compound	symmetry	system	method	remark	result
Q³ α-cristobalite SiO2(101) surface (4.9 SiOH nm⁻²)	-	band of the O-H stretch of hydrogen-bonded OH bonded to Si (the higher in wavenumber of 2 such; one mode per cell) at the reacting site after the step O-H* + SiMe3(OMe) → O-SiMe2(OMe)* + CH4, 1.6 nm² cell	r2SCAN+rVV10	not checked against measurements; the product may have lower forms	infrared intensity (per cell, field normal to the surface) 200 km/mol
wurtzite GaN	P63mc	Ca on Ga's site next to interstitial F, charge -1, C1 symmetry, local vibrational mode: the highest of 9, mostly of atoms other than the defect's F	r²SCAN	-	isotope shift of the harmonic wavenumber (¹⁵N in place of ¹⁴N at an N 2.36 Å from the defect's F) -24.2 cm-1
Si(OH)3(OS(O)2(OH)) + H2O2 → H2SO4 + Si(OH)3(OOH) (in water)	-	undissociated molecules at 1 mol/L in pure water, no explicit solvent	DLPNO-CCSD(T)/CBS//B3LYP-D4 plus ωB97M-V/SMD solvation	checked against only a few measurements	Gibbs energy of reaction at 25 °C 9.7 kJ/mol
wurtzite AlN	P63mc	complex of Ge replacing Al and a N vacancy, net spin 1 μB at charge -1 and 0 μB at charge -2, in a metastable form at charge -1	HSE06	one charge is never the lowest (negative U); such values missed their lab check	relaxation energy (charge -1, from the geometry of charge -2) 0.94 eV; Huang Rhys factor (charge -1, from the geometry of charge -2) 27; effective phonon energy (charge -1, along the -1/-2 configuration coordinate) 29 meV; relaxation energy (charge -2, from the geometry of charge -1) 0.98 eV; Huang Rhys factor (charge -2, from the geometry of charge -1) 29; effective phonon energy (charge -2, along the -1/-2 configuration coordinate) 28 meV
Y on W's site beside an adatom of H in free-standing monolayer 2H-WS2	-	-	HSE06	a charge is only barely stable	most stable charge with Fermi level in mid gap -1 e; highest stable charge 1 e; lowest stable charge -2 e
the product complex of the gas-phase ligand exchange Ir(acac)3 + BH3 → IrH(acac)2 + BH2OC(CH3)(CHC(CH3)(O))	-	singlet; acac: acetylacetonate	r2SCAN-D4//ωB97X-D3(BJ)	not checked against measurements	enthalpy at 298 K relative to the separated reactants -135.0 kJ/mol
bilayer of MoSiGeN4 (N-Ge-N-Mo-N-Si-N from the bottom) on MoSi2N4 in AbBcBbA CbBaBbC stacking	-	sites lettered from the bottom, anions in capitals, strained to a common lattice	HSE06 on r2SCAN+rVV10 geometries	not checked against measurements	computed band gap 1.58 eV
gaseous Rh(thd)	-	name: (2,2,6,6-tetramethyl-3,5-heptanedionato)rhodium	G0W0@ωB97X-D3(BJ)//ωB97X-D3(BJ)	not checked against measurements; a ground state's spin is unsure; spin-contaminated	binding energy of occupied level 25 (counted from the highest, with levels of like energy grouped) 20.7 eV; binding energy of occupied level 26 (counted from the highest, with levels of like energy grouped) 22.2 eV; binding energy of occupied level 27 (counted from the highest, with levels of like energy grouped) 23.4 eV; binding energy of occupied level 28 (counted from the highest, with levels of like energy grouped) 25.6 eV; binding energy of occupied level 29 (counted from the highest, with levels of like energy grouped) 31.2 eV
transition state of the gas-phase silylation MoCp2Cl2 + SiH4 → Mo(SiH3)CpCl2 + CpH	-	triplet path	ωB97X-D3(BJ)	-	net spin population on the first reactant's atoms 1.96
bixbyite In2O3	Ia-3	Ag on In's site, charge +1, spin 1/2, on the In site with 6 O at a mean 2.18 Å, about Ci symmetry, nucleus: In with 6 O at 2.13 to 2.28 Å, 3.37 Å from the atom with the most spin, mean of 2 alike	r2SCAN on HSE06 geometries	the isotropic part lacks core polarization	isotropic ¹¹⁵In hyperfine coupling a -60.0 MHz; axial ¹¹⁵In hyperfine coupling b (A∥ = a + 2b) -0.69 MHz
HfZrO4	Pc	Co replacing Hf, polar orthorhombic phase, Hf and Zr in alternate (001) planes, charge -1, spin 2, about C1 symmetry, nucleus: O with 2 Zr at 2.00 to 2.13 Å and 1 Co at 2.01 Å, 2.01 Å from the atom with the most spin	DD-PBE0 on HSE06 geometries	-	isotropic ¹⁷O hyperfine coupling a -14.5 MHz; axial ¹⁷O hyperfine coupling b (A∥ = a + 2b) -5.03 MHz; quadrupole coupling eQVzz/h of ¹⁷O -2.80 MHz; net spin on the atom (in its Voronoi cell) 0.120 electrons
Ce-substituted HfO2 with the tetragonal P42/nmc structure and an Ce cation fraction of 12.5%	-	clamped to the polar phase's (001) plane at -2% biaxial strain, in its own lowest orientation, one quasi-random Hf28Ce4O64 cell	LDA	the same calculation in r2SCAN+rVV10 missed its lab check; the tetragonal cell is distorted, and is tetragonal only on average	energy relative to the polar Pca21 film 26.7 meV per formula unit
a-In-Ga-O (cation ratio In:Ga = 2:1)	-	O atom (bonded to 2 In and 1 Ga; 3.27 Å from the defect) at interstitial H (charge -1; as a hydroxyl; nearest metals In at 2.5 Å, Ga at 2.7 Å, In at 2.8 Å, In at 2.8 Å and Ga at 2.9 Å)	HSE06 on r2SCAN geometries	such values missed their lab check; a learned potential made the glass; it may ionize in a larger cell; metals trap two of the electrons, and in HSE06 such forms are almost never as stable as charge +1; includes a lasting rearrangement of the glass	quadrupole coupling C_Q of ¹⁷O 4.26 MHz
corundum (Al2O3)	-	complex of N replacing O and Si replacing Al, charge +1, C1 symmetry	r²SCAN	-	mean distance from Si to 3 O neighbours (for the defect's Si) 1.794 Å; bond length N-Si (at the defect) 1.792 Å; net spin moment 1 μB
HfSiO4	I41/amd	complex of B replacing Si and F replacing O, charge -1, spin 1/2, about Cs symmetry, nucleus: B with 3 O at 1.44 to 1.46 Å, part of the defect and with the most spin	HSE06	this charge is never the stable one; the sign means little, as η is near 1	quadrupole coupling eQVzz/h of ¹¹B -0.57 MHz; field-gradient asymmetry η 0.90
Al(CH3) adsorbed on Al-terminated Al3Ti(110) precovered with 5.7 Al(CH3) per nm²	-	1.4 nm² cell	rev-vdW-DF2	the layer has a lower arrangement that the search missed; the search may have missed a lower arrangement of the layer	shortest bond from adsorbate Al to surface Al 2.57 Å; Al-C bond length within the adsorbate 1.98 Å; C-H bond length within the adsorbate 1.10 Å
amorphous InGaZnO4 with a surface OH density of 6.9 nm⁻²	-	band of the Al-Cl stretch of Cl bonded to Al (mixed with the Zn-O stretch of O bonded to Al and two Zn; one mode per cell) at the reacting site after the step O-H* + O-AlCl2* → (O)2AlCl* + HCl (earlier: AlCl3 monomer binds at O-H and loses Cl as HCl), 1.2 nm² cell	r2SCAN+rVV10	such values missed their lab check in r2SCAN+rVV10; one small patch, and a learned potential made the glass; other bonds also changed, which the equation doesn't show; the product may have lower forms; less sure, as it couples to atoms that were held	harmonic wavenumber 447 cm-1; harmonic wavenumber with D in place of H 445 cm-1
the aqueous equilibrium [Zr(OH)4(H2O)2] + C9H7NO ⇌ [Zr(C9H6NO)(OH)3(H2O)] + 2 H2O	-	ligand, in any protonation state: 8-hydroxyquinolinate	ωB97M-V/SMD//B3LYP-D4 with no outer waters	not checked against measurements, and ωB97M-V/SMD's mean absolute error on binding constants is 9.3 log units	log10 of the equilibrium constant at 25 °C 7.2; standard Gibbs energy of reaction at 25 °C -41.2 kJ/mol
α-Ga2O3	R-3c	W on Ga's site, charge +3	r²SCAN	-	displacement of W from the lattice site 0.07 Å
Ti2AlC	P63/mmc	P migration by the interstitial mechanism, in the fastest direction, within the (001) plane, under 1 bar each of PH3 and H2, as if the solution stayed dilute and no compound formed	r2SCAN+rVV10 + harmonic transition-state theory on rescaled r2SCAN geometries and vibrations	not checked against measurements; beyond the dilute limit, so only a formal value	log10 of the permeability in atoms/(m s) (100 °C) 27.5; log10 of the permeability in atoms/(m s) (400 °C) 25.6; log10 of the permeability in atoms/(m s) (800 °C) 24.9
a parallel bilayer of WSi2N4 in AbBcBbA BcCaCcB stacking	-	at +4% biaxial strain, sites lettered from the bottom, anions in capitals	LDA	not checked against measurements	interlayer spacing between the facing atomic planes 2.944 Å; electrostatic potential step (vacuum above minus below) 234.5 mV; interlayer shear mode of rigid layers 17.1 cm-1; interlayer breathing mode of rigid layers 25.1 cm-1; mean electrostatic potential at the upper layer's atoms minus the lower's 228.8 mV
adsorbed CCHCHCC on CoAl(110) (mixed Al/Co termination, Al precoverage 13.2 nm⁻²)	-	0.91 nm² cell	rev-vdW-DF2	-	shortest bond from adsorbate C to surface Al 1.97 Å; longest C-C bond length within the adsorbate 1.44 Å; longest C-H bond length within the adsorbate 1.10 Å
the aqueous oxidation of the Si-Si bond of SiF3-SiH2OH (a cluster model of silicon) by H2O2	-	3 further explicit waters, etchant at 1 mol/L, multistep oxidation	DLPNO-CCSD(T)/CBS//B3LYP-D4 plus ωB97M-V/SMD solvation	this method missed its lab check; the change with temperature is unreliable	log10 of the Eyring rate per bond in s⁻¹ (80 °C, 1 mol/L of etchant) 3.5
Si(111), with one H on each top Si atom	-	etch step H2O2(g) → H2O (near the surface, with no covalent bond to it) + O (on a further Si), with the surface's Si-Si parted, and Si-H formed (the first reaction of H2O2 near the Si-Si back bond of (*Si)3Si(OH)), 1.15 nm² cell	transition-state theory on rev-vdW-DF2//r2SCAN+rVV10	r2SCAN+rVV10 missed its lab check on barriers; another bond may react more easily	log10 of the rate of crossing the barrier in s⁻¹ (from the gas at 1 Torr, per free site, 25 °C) -0.8; log10 of the rate of crossing the barrier in s⁻¹ (from the gas at 1 Torr, per free site, 250 °C) 0.3; log10 of the rate of crossing the barrier in s⁻¹ (from the gas at 1 Torr, per free site, 600 °C) 1.0; log10 of the rate constant of crossing the barrier in s⁻¹ (from the adsorbed state, 25 °C) 4.0; log10 of the rate constant of crossing the barrier in s⁻¹ (from the adsorbed state, 250 °C) 7.6; log10 of the rate constant of crossing the barrier in s⁻¹ (from the adsorbed state, 600 °C) 9.6
Ru(chd)(CO)3 adsorbed on Ru(10-15)	-	chd: 1,3-cyclohexadiene	detailed balance with unit sticking on optB88-vdW//rev-vdW-DF2	the same calculation in rev-vdW-DF2 missed its lab check on binding energies; some starts fell apart, so it may be short-lived	log10 of the desorption rate constant in s⁻¹ (200 °C) -26.3; log10 of the desorption rate constant in s⁻¹ (300 °C) -18.3; log10 of the desorption rate constant in s⁻¹ (400 °C) -12.7
step Rh(cyclo-CCH2CH2CHCHCH2CH2CH)* → Rh* + cyclo-CCH2CH2CHCHCH2CH2CH* on Rh(211) + 15.0 O/nm²	-	1.07 nm² cell	r2SCAN+rVV10//rev-vdW-DF2	the same calculation in rev-vdW-DF2 missed its lab check on clean surfaces' barriers; the surface itself rearranges; the search may have missed a lower arrangement of the layer; a lower path may have been missed; only an estimate, as no saddle converged; the slab's lower magnetic state isn't used	activation barrier from the adsorbed reactant 1.67 eV
aqueous [Ce(C2O4)(OH)(H2O)5]⁺ ion	-	square antiprismatic, singlet, ligand bound by 2 carboxyl O; ligand, in any protonation state: oxalate	ωB97M-V/SMD//B3LYP-D4 with 12 explicit outer waters	-	total intrinsic atomic orbital charge on the outer waters 0.47 e
clean (110)-oriented NiAl surface	-	surface Al atom (bonded to 6 Ni and 3 Al, and to Cl and W of the adsorbate; 0.1 Å above the adsorbate-free surface's top heavy atom) beside intact adsorbed WCl6, coverage 1.08 per nm²	RPBE ΔSCF on r2SCAN+rVV10 geometries	its lab check passed, but had no case like this; partly dissociated, with a bond stretched by over 18%; may be in another magnetic state; at best metastable, as a reacted form is lower	core-level Al 2p3/2 binding-energy shift (relative to the substrate's own line) 0.38 eV
amorphous HfO2 with 6.7 OH per nm²	-	Br atom (bonded to Si, and to Hf of the surface) of intact adsorbed SiBr4, coverage 0.84 per nm²	HSE06 ΔSCF on r2SCAN+rVV10 geometries	its lab check passed, but had no case like this; one small patch, and a learned potential made the glass; at best metastable, as a reacted form is lower	core-level Br 3d5/2 binding energy (from the vacuum level of the adsorbate-free surface, calibrated to one measured line) 73.21 eV
CoSi	P213	free-standing 0.62 nm thick (110) film, 12 atomic layers, both faces Si-terminated and cut 0.58 Å above the next Co/Si layer, with 3.7 N atoms/nm² adsorbed in an ordered layer on the top face	r²SCAN	magnetic here, unlike the bulk, perhaps spuriously; functionals differ widely on its moments; the adsorbed layer is unstable against desorbing as molecules	largest atomic magnetic moment 1.02 μB; lowest atomic magnetic moment (negative if opposed to the largest) -0.09 μB; net sum of the atomic magnetic moments (per 17-atom cell) 3.40 μB
As vacancy near the interface of Al2O3 on As-terminated GaAs(001)	-	6.5 Å into the GaAs from interface 1, the upper As-terminated (001) face of GaAs against Al2O3, at a site bonded to 4 Ga	HSE06	one site in one model; a metastable level; this method missed its lab check	vertical level above valence band of GaAs (charge +3 to +2) 0.48 eV; relaxation energy after the vertical transition (charge +3 to +2) 0.39 eV; vertical level above valence band of GaAs (charge +2 to +3) -0.39 eV; relaxation energy after the vertical transition (charge +2 to +3) 0.47 eV; mass-weighted displacement ΔQ between the charge states (+3/+2) 5.9 amu^½ Å
loss of H⁺ from [As(C4H3O6)(OH)3]⁻ to give [As(C4H2O6)(OH)3]²⁻ in aqueous solution	-	ligand, in any protonation state: L-tartrate	PBE0-D3(BJ)/SMD//B3LYP-D4 with 12 explicit outer waters	the same calculation in ωB97M-V/SMD missed its lab check; the method's mean absolute error on like measurements is 2.2 log units	pKa at 25 °C 1.7